Simulation summary

We ran DFT-PBEsol on CaRu3SnGe (P-6m2) and found that its formation enthalpy is -0.08 eV atom⁻¹.
We ran DFT (r2SCAN) on Mg2Mn2Ti (I4/mmm) (remark: doubtful) and found that its formation enthalpy is -0.04 eV atom⁻¹.
When Y6AlGaN2 (Fm-3m) is calculated with DFT (r2SCAN), the formation enthalpy is -1.11 eV atom⁻¹.
We ran PET-MAD-S 1.6 (machine-learned potential) on Rb4IBr3F4 (Amm2) and found that its formation enthalpy is -2.05 eV atom⁻¹.
When SbRhF6 (R-3) is calculated with DFT (r2SCAN), the formation enthalpy is -2.06 eV atom⁻¹.
We ran optPBE-vdW on Zr2TiS3H3Br3 (Cm) and found that its formation enthalpy is -1.28 eV atom⁻¹.
We ran MACE-MPA-0 (machine-learned potential) on ZnZr3N4 (I4/mmm) and found that its formation enthalpy is -1.29 eV atom⁻¹.
We ran DFT (LDA) on CdInPSe (R3m) and found that its formation enthalpy is -0.36 eV atom⁻¹.
When NaRuF6 (R-3) is calculated with SevenNet-l3i5 (machine-learned potential) (remark: doubtful: it relaxed to a cell whose proportions differ from the given one's by over 8%), the formation enthalpy is -2.11 eV atom⁻¹.
We ran DFT-PBEsol on PtAu3 (P4/mmm) and found that its formation enthalpy is 0.03 eV atom⁻¹.
We ran revTPSS on Cd2Sn2ZnSe5 (R3m) (remark: doubtful: it includes the strain energy of another functional's geometry) and found that its formation enthalpy is -0.40 eV atom⁻¹.
We ran DFT-PBEsol on LaY4Ta2O12 (Cm) and found that its formation enthalpy is -3.39 eV atom⁻¹.